First-principles data

tetragonal Sr₄IrRu (P4/mmm)
functional: PET-OMat-S (machine-learned potential)
highest zone-centre vibration of the computed cell: 151.0 cm⁻¹

tetragonal SbTaO₄ (I4₁/a)
functional: MACE-MPA-0+D3(BJ) (machine-learned potential)
remark: without LO-TO splitting
highest zone-center phonon: 744 cm-1

alpha-Rh₂As
functional: GAM
formation energy: -0.4 eV/atom

tetragonal Hf₂Pd₃Ag (P4mm), -0.5% uniaxial strain parallel to [001]
functional: BEEF-vdW
density of states within about 0.2 eV of the Fermi level: 0.393 states/eV per atom
energy relative to the unstrained cell: 0.214 meV/atom
uniaxial stress, positive in tension: -0.836 GPa

orthorhombic TaVGa (Imma), biaxially strained by -1% in the (100) plane
functional: HSE06
density of states within about 0.2 eV of the Fermi level: 0.480 states/eV per atom
energy relative to the unstrained cell: 3.664 meV/atom
mean in-plane stress, positive in tension: -4.034 GPa

monoclinic In₂Ga₂Te₅Se (Cm)
functional: r2SCAN+rVV10
remark: doubtful: it includes the strain energy of another functional's geometry
formation energy: -0.4 eV/atom

tetragonal Cu₄In (I4/m)
functional: r2SCAN
density of states within about 0.4 eV of the Fermi level: 0.287 states/eV per atom
highest zone-centre vibration of the computed cell: 202.3 cm⁻¹

ZnNbF6 (P312), at 15 GPa
functional: SevenNet-l3i5 (machine-learned potential)
lowest optical phonon at the zone centre (negative if imaginary): 73.77 cm⁻¹

orthorhombic BaSrCaFeO₅ (Imm2)
functional: r2SCAN
density: 5.239 g/cm³
mean distance to the nearest neighbour: 2.149 Å
lattice constant a: 3.794 Å
lattice constant b: 5.883 Å
lattice constant c: 11.38 Å
mean distance from Sr to its 7 nearest neighbours: 2.504 Å

orthorhombic In₅NAs₄ (Imm2)
functional: r2SCAN+rVV10
volume: 25 Å³/atom

rhombohedral Cd₂AlBiO₆ (R3)
functional: r2SCAN
lowest optical phonon at the zone centre (negative if imaginary): 110.3 cm⁻¹

AuPd3In2 (Amm2)
functional: HSE06
density of states within about 0.2 eV of the Fermi level: 0.228 states/eV per atom

rhombohedral ZnPbPAs (R3m), cell parameters taken from ZnSnPAs
functional: PBEsol
calculated band gap: 0.0 eV

D03 Fe₃Ga, shear strain of +6.75% between the [001] and [110] directions
functional: PBEsol+DMFT
calculated band gap: 0.0 eV

orthorhombic SrPtO₃ (Cmcm)
functional: PBEsol
formation energy: -1.6 eV/atom

tetragonal BaCaGa (P4/nmm)
functional: r2SCAN+SOC
volume: 36 Å³/atom